Simulation summary

Within DFT (PBEsol), the (100) surface of AgCd2AlSe4 (I-42m) (9.0 Å film) is found to have an ionization energy of 5.86 eV.

Zr5ZnSn3 (P6_3/mcm) was studied in r²SCAN+SOC, where its density of states within about 0.4 eV of the Fermi level equals 0.685 states/eV per atom.

Within DFT (PBEsol), the (010) surface of Fe5Ni6Cu (Cmmm) (10.5 Å film) is found to have a net moment of 1.46 μB/atom.

Within r2SCAN meta-GGA, an iron-for-germanium substitution (site 1 of 2) in YGe2NbO8 (I-4m2) (substituted fraction x = 1/6) is found to have a substitution energy of 2.06 eV.